| compound | symmetry | system | functional | ionisation energy [eV] |
|---|---|---|---|---|
| AgCd2AlS4 | I-42m | (100) surface, 5.7 Å film | LDA | 6.12 |
| (11-20) RbLiSnCl6 surface | #149 | 6.5 Å thick film | GGA-PBEsol | 7.43 |
| Sc2Te3 | R-3c | (0001) surface, 6.6 Å film | r²SCAN | 4.91 |
| InSbSe3 | Pnma | (100) surface, 5.0 Å film | HISS | 5.91 |
| MgAc2O4 | I4/mmm | (100) surface, 7.9 Å film | HSE06 | 4.89 |
| MgCd3S2Te2 | Cm | (010) surface, 8.7 Å film | GGA-PBEsol | 5.71 |
| (110) elpasolite Rb2NaNiF6 surface | - | 11.8 Å thick film | r²SCAN | 6.18 |
| (11-20) MgTlO6I surface | #149 | 5.2 Å thick film | r²SCAN | 7.62 |
| (100) SrTcO3 surface | #12 | 6.1 Å thick film | GGA-PBEsol | 3.24 |
| Sn2PtSe6 | P-31m | sheet, 2 layers | rVV10 | 5.91 |
| (110) Cu2SiS3 surface | #36 | 5.4 Å thick film | GGA-PBEsol | 5.37 |
| (010) HfTi2GeO8 surface | #71 | 9.7 Å thick film | r2SCAN+D3(BJ)-ATM | 7.56 |